a-InGaZnO₄, O atom (bonded to 1 In and 2 Ga; 3.07 Å from the defect) at an O vacancy (charge +2; the missing O was bonded to 3 In and 1 Ga; nearest metals In at 2.1 Å, Ga at 2.3 Å, In at 2.5 Å, In at 3.0 Å and Ga at 3.3 Å)
functional: r2SCAN
remark: not checked against measurements; a learned potential made the glass; includes a lasting rearrangement of the glass; without the cell's charged background, about 0.2 eV higher per unit of positive charge; with the core hole its sign may differ
initial-state oxygen 1s core-electron binding energy minus its mean value in the film without defects: 0.15 eV
initial-state chemical shift of the O 1s XPS binding energy from the same atom's defect-free value: 0.46 eV